Simulation summary

HfTi2Hg4 [I4mm] by r2SCAN meta-GGA → volume 20 A^3/atom
Mg2Pt2SnO6(OH)4 [R-3] by HSEsol → volume 14 A^3/atom